Sc$_{6}$IrO$_{12}$ (space group No. 148) by PET-OMat corrected by r2SCAN, by classical dynamics at 300 K => α$_{L}$(300 K) from MD with a DFT-corrected MLIP 9.7 ×10⁻⁶ K⁻¹
6H-BaTcO3 (space group P63/mmc) by PET-OMat corrected by r2SCAN, by classical dynamics at 300 K => α$_{L}$(300 K) from MD with a DFT-corrected MLIP 10.8 ×10⁻⁶ K⁻¹
SnVO4 (space group I41md), temperature: 1200 by PET-OMat corrected by r2SCAN, by classical dynamics at 300 K => α$_{L}$(300 K) from MD with a DFT-corrected MLIP 8.7 ×10⁻⁶ K⁻¹